Simulation summary

| formula | functional | remark | forward barrier height from the neighbouring reactant-side minimum to the transition state [eV] | reverse activation barrier from the local minimum immediately after the transition state [eV] |
|---|---|---|---|---|
| formation of CH* and NH* from CHNH* on NiAl(110) | non-spin-polarized r2SCAN+rVV10//rev-vdW-DF2 | the same calculation in rev-vdW-DF2 missed its lab check; these minima needn't be the lowest | 0.915 | 0.777 |
| the reaction CCN* → C2* + N* on Mo3Si(110) | non-spin-polarized r2SCAN+rVV10//rev-vdW-DF2 in VASP | the same calculation in rev-vdW-DF2 missed its lab check; these minima needn't be the lowest | 0.862 | 1.306 |